Task: estimate the optB88-vdW//rev-vdW-DF2 result for MoO2I2 adsorbed on the Mo(321) surface precovered with 5.4 × 10^14 I atoms/cm² (in-plane cell area 1.11 nm²) (remark: the same calculation in rev-vdW-DF2 missed its lab check on clean surfaces; the layer rearranges into a higher form than its reference, and a lower one may exist; it may split as it lands).
Answer: adsorption energy relative to that on the clean surface (positive = destabilized) 3.10 eV

Q: What does rev-vdW-DF2 give for chd adsorbed on Ir(111) precovered with 1.9 hfac per nm² (1.61 nm² cell, chd: 1,3-cyclohexadiene, hfac: hexafluoroacetylacetonate) (remark: this method missed its lab check on clean surfaces; the clean surface's cell may differ in width)?
A: The adsorption energy relative to that on the clean surface (positive = destabilized) is 0.03 eV.